Calculated properties

Calculations on a neutral F interstitial in Ge3SiO8 [P2] (24-atom cell, from the pure elements) with RPBE (remark: doubtful: it includes the strain energy of another functional's geometry) yield a formation energy E_f of 4.22 eV.
Calculations on a neutral Al interstitial in InAl4P5 [Cm] (30-atom cell, from the pure elements) with SevenNet-l3i5 (machine-learned potential) yield a formation energy E_f of 2.41 eV.
Calculations on neutral silver on the indium site in InAgTi₂ [No. 99] (32-atom supercell, elemental reference states) with PET-MAD-S 1.6 (machine-learned potential) yield a formation energy E_f of 0.13 eV.
With PBEsol, we obtain for neutral germanium on the silicon site in Ge₃Si₃N₈ [No. 174] (28-atom supercell, elemental reference states) a formation energy E_f of 2.49 eV.
Calculations on a neutral oxygen vacancy (next to 2 Ti) in SnTi₂Pb₃O₉ [No. 35] (30-atom supercell, elemental reference states) with SevenNet-l3i5 (machine-learned potential) yield a formation energy E_f of 4.70 eV.
With AM05, we obtain for a neutral H interstitial in rock-salt PbSe [Fm-3m] (32-atom cell, from the pure elements) (remark: doubtful: it includes the strain energy of another functional's geometry) a formation energy E_f of 1.53 eV.
Calculations on neutral carbon on the nitrogen site in Hf₂CN [No. 164] (36-atom supercell, elemental reference states) with PBE (remark: doubtful: it includes the strain energy of another functional's geometry) yield a formation energy E_f of 1.96 eV.
Calculations on a neutral O interstitial in tetragonal CsAuCl3 perovskite [I4/mmm] (30-atom cell, from the pure elements) with PBEsol yield a formation energy E_f of 1.03 eV.
Calculations on neutral sulfur on the selenium site in a sheet of PtSSe (36-atom supercell, elemental reference states) with PET-OMat-S (machine-learned potential) yield a formation energy E_f of -0.05 eV.
Calculations on a neutral Ge vacancy (site 2 of 2) in Ge [P43212] (24-atom cell, from the pure elements) with Tersoff (force field) yield a formation energy E_f of 1.84 eV.
Calculations on a neutral tin vacancy (next to 6 Te) in Sn₂GeSeTe₂ [No. 156] (24-atom supercell, elemental reference states) with PET-MAD-S 1.6 (machine-learned potential) yield a formation energy E_f of 0.55 eV.
Calculations on a neutral oxygen vacancy in rock-salt magnesium oxide (supercell of 32 atoms, under magnesium-rich conditions) with MACE-MPA-0 (machine-learned potential) yield a formation energy E_f of 1.86 eV.
With PET-MAD-S 1.6+D3(BJ) (machine-learned potential), we obtain for a neutral sulfur vacancy (site 3 of 3) in titanium trisulfide [No. 11] (32-atom supercell at -1% equibiaxial strain parallel to (001), Ti-rich growth conditions) a formation energy E_f of -1.22 eV.
With MACE-MPA-0+D3(BJ) (machine-learned potential), we obtain for a neutral H interstitial in Na4BaS2Br2 [P4/mmm] (36-atom cell, from the pure elements) a formation energy E_f of 0.95 eV.
With PBE, we obtain for a neutral tin vacancy in half-Heusler SnPdZr (24-atom supercell, elemental reference states) a formation energy E_f of 4.05 eV.
Calculations on a neutral interstitial copper atom in GeSi₅ [No. 164] (supercell of 48 atoms, under germanium-rich conditions) with PBE yield a formation energy E_f of 1.57 eV.